Ni5Al3 (space group Cmmm), 0.2 at.% excess Ni, with the a axis shorter than b by r2SCAN + transition-state theory with r2SCAN vibrations (remark: this method missed its lab check on diffusion in compounds; a lower path may exist) -> Ea of the net-transport (non-tracer) diffusivity of Ni along b at 300 °C 2.67 eV, lg D of Ni parallel to b at 100 °C, mass-transport diffusivity rather than tracer diffusivity, D in cm² s⁻¹ -36.9, lg D of Ni parallel to b at 300 °C, mass-transport diffusivity rather than tracer diffusivity, D in cm² s⁻¹ -24.3, lg D of Ni parallel to b at 400 °C, mass-transport diffusivity rather than tracer diffusivity, D in cm² s⁻¹ -20.8, frequency factor D0 of the nickel net-transport diffusivity (not the tracer value), b-axis direction 0.1 cm²/s, b-axis diffusion activation volume of Ni for net transport, not tracer diffusion 0.78 atomic volumes
NiSi (nickel monosilicide) (space group Pnma, orthorhombic), stoichiometric crystal by r2SCAN + transition-state theory with r2SCAN vibrations (remark: this method missed its lab check on diffusion in compounds; a lower path may exist) -> activation energy for net-transport (non-tracer) diffusion of Ni along the c axis at 300 °C 3.39 eV, log10 D_Ni (cm²/s) at 100 °C, ∥ c, net transport, not tracer -45.0, log10 D_Ni (cm²/s) at 300 °C, ∥ c, net transport, not tracer -29.0, log10 D_Ni (cm²/s) at 400 °C, ∥ c, net transport, not tracer -24.6, c-axis diffusion prefactor D0 for net mass transport of Ni (non-tracer) 6 cm²/s, Va of D_Ni parallel to the c-axis (net-transport diffusivity, not tracer) 0.62 atomic volumes
Ni2Al3 (space group P-3m1), stoichiometric crystal by PBEsol + transition-state theory with r2SCAN vibrations (remark: the same calculation in r2SCAN missed its lab check on diffusion in compounds; leaves out a mechanism that could be faster; a lower path may exist) -> in-plane (basal) diffusion activation energy Q of Ni at 300 °C (net atomic transport, not tracer) 3.02 eV, common logarithm of the basal-plane net-transport diffusivity (not the tracer value) of nickel in cm²/s at 100 °C -41.1, common logarithm of the basal-plane net-transport diffusivity (not the tracer value) of nickel in cm²/s at 300 °C -26.9, common logarithm of the basal-plane net-transport diffusivity (not the tracer value) of nickel in cm²/s at 400 °C -22.9
NiSi2 (space group Fm-3m), 0.2 at.% excess Ni by PBEsol + transition-state theory with r2SCAN vibrations (remark: the same calculation in r2SCAN missed its lab check on diffusion in compounds; which defect holds an off-stoichiometry is unsure; leaves out a mechanism that could be faster) -> Ea of the net-transport (non-tracer) diffusivity of Ni at 300 °C 2.11 eV, log10 D_Ni (cm²/s) at 100 °C, net transport, not tracer -33.9, log10 D_Ni (cm²/s) at 300 °C, net transport, not tracer -24.0, log10 D_Ni (cm²/s) at 400 °C, net transport, not tracer -21.2